AlN (space group #186), ordered alloy with B substituting for 1 of 4 Al atoms, wurtzite structure, neutral Al3BN4 supercell, space group Cm, B occupying complete (0001) planes, sheared on (10-10) along [-12-10], all other stress components relaxed by r2SCAN (remark: the cell distorts with no load, and only one orientation of that was followed; B has broken a bond, so the cell is no longer wurtzite) → Al-N bond length (most elongated bond of this type) under a shear strain of 0% 1.863 angstrom, Al-N bond length (most elongated bond of this type) under a shear strain of 1.4% 1.865 angstrom, Al-N bond length (most elongated bond of this type) under a shear strain of 3.5% 1.869 angstrom, Al-N bond length (most elongated bond of this type) under a shear strain of 7% 1.875 angstrom, Al-N bond length (most elongated bond of this type) under a shear strain of 10.5% 1.882 angstrom, Al-N bond length (most elongated bond of this type) under a shear strain of 14% 1.889 angstrom